Computed values

Q: What does RPBE on rescaled r²SCAN geometries give for the V_Ti–He complex in TiN (space group Fm-3m, #225) (He next to 6 N) (remark: not checked against measurements)?
A: The binding energy of interstitial He to the vacancy (positive if they attract, without zero-point energy) is 3.78 eV and the binding energy of interstitial He to the vacancy (positive if they attract, with zero-point energy from r2SCAN) is 3.82 eV.

Task: estimate the HSE06 result for C on N's site next to a vacancy of N in beta-Si3N4 (space group P63/m) (charge +1, spin 1/2, on the N site with 3 Si at a mean 1.74 Å and the N site with 3 Si at a mean 1.74 Å, about C1 symmetry, nucleus: C with 3 Si at 1.82 to 1.85 Å, part of the defect and with the most spin) (remark: this charge is never the stable one).
Answer: principal ¹³C hyperfine value (smallest in size) -1.28 MHz, principal ¹³C hyperfine value (middle in size) -2.22 MHz, principal ¹³C hyperfine value (largest in size) 198 MHz and core-polarization part of the isotropic ¹³C hyperfine coupling -76.6 MHz

Task: estimate the ωB97X-D3(BJ) result for gaseous SiF3(NHtBu) (name: (tert-butylamino)trifluorosilane).
Answer: zero-point energy 4.069 eV

Q: What does RPBE//r²SCAN+rVV10 give for a neutral P atom on Si's site in Si(001)-(2×1):H at an in-plane strain of +3.0% (2.51 nm² cell) (remark: r2SCAN+rVV10 missed its lab check)?
A: The segregation energy from the ninth atomic layer to the sixth atomic layer (negative if favourable) is -0.03 eV and the segregation energy from the ninth atomic layer to the top atomic layer, with that site's H gone to the gas as ½ H2 (negative if favourable) is -0.73 eV.

Task: estimate the r2SCAN result for YB12 (space group Fm-3m) (r2SCAN structure).
Answer: ballistic conductance per area (across the (001) plane) 0.358 ×10¹⁵ S/m², ballistic conductance per area (across the (110) plane) 0.408 ×10¹⁵ S/m² and ballistic conductance per area (across the (111) plane) 0.417 ×10¹⁵ S/m²

Q: What does rev-vdW-DF2 give for SiI(ads) + H(ads) → HI(ads) + Si(ads) on Si-terminated CoSi2(111) (remark: not checked against measurements)?
A: The reaction energy (each species adsorbed separately) is 1.32 eV.

Q: What does r²SCAN + SOC give for rocksalt SnP (space group Fm-3m, #225) (remark: not checked against measurements)?
A: The squared Drude plasma energy is 77.5 eV².

Q: What does r²SCAN ΔSCF on r²SCAN+rVV10 geometries give for a C atom (bonded to 2 H, O and C; one of 3 alike) of gaseous triethoxyphosphine (P(OEt)3) (isolated molecule)?
A: The core-level C 1s binding energy (from the vacuum level, calibrated to one measured line) is 292.12 eV, the core-level C 1s binding-energy shift (relative to C bonded to 4 H in gaseous CH4) is 1.28 eV, the initial-state part of the C 1s shift (relative to C bonded to 4 H in gaseous CH4) is 2.05 eV and the final-state (screening) part of the C 1s shift (relative to C bonded to 4 H in gaseous CH4) is -0.77 eV.

Q: What does rev-vdW-DF2 give for CH3C(CH3)N adsorbed on Cu(111)?
A: The net Bader charge on the adsorbate is -0.44 e, the work function change on adsorption (one adsorbate per 0.9 nm²) is -1.02 eV and the highest harmonic wavenumber of the adsorbate is 3023 cm-1.

Q: What does r²SCAN+rVV10 give for the reaction O-H* + HfCl4 → O-HfCl3* + HCl at a full inhibitor layer of bis(dimethylamino)dimethylsilane (bound by SiMe2(NMe2)2 + H* → SiC4H12N* + C2H7N; 1.4 per nm²) on OH-covered Cu2O(100) (5.6 bridging OH per nm²), a model for native Cu oxide (1.43 nm² cell) (remark: not checked against measurements)?
A: The transition-state energy (relative to the separated reactants) is -0.62 eV, the activation barrier (from the adsorbed state) is 1.16 eV, the shift of the transition-state energy by the inhibitor (inhibited less uninhibited surface, each at its best site) is 0.30 eV, the reaction energy (from the separated reactants to the adsorbed products) is -0.86 eV and the reaction energy (from the separated reactants to the separated products) is -0.67 eV.

Q: What does ωB97M-V//r²SCAN+rVV10 with a CCSD(T) cluster correction give for the etch step (*O)3SiF + HF(g) + H2O(g) → (*O)2SiF2 + *OH + H2O(g) (HF breaking the Si-O back bond, with H2O as the proton's relay) on α-quartz SiO2(10-10) with 7.6 vicinal silanols per nm² (1.31 nm² cell) (remark: r2SCAN+rVV10 missed its lab check on barriers; a higher saddle may lie on the way; a lower path may exist; the reference surface relaxed to a lower form)?
A: The activation barrier (from the adsorbed state) is 1.82 eV, the transition-state energy (relative to the separated reactants) is 0.61 eV and the reverse barrier (from the adsorbed products) is 0.91 eV.

Task: estimate the r2SCAN result for Si-doped monoclinic ZrO2 (P21/c) with 6.25% of cation sites doped and uncompensated O vacancies on 1.56% of O sites (stress-free, one quasi-random Zr30Si2O63 cell) (remark: not checked against measurements).
Answer: mean static permittivity (at fixed strain) 19.6, mean optical permittivity 4.84, lowest principal static permittivity (at fixed strain) 16.7, middle principal static permittivity (at fixed strain) 20.0 and highest principal static permittivity (at fixed strain) 22.2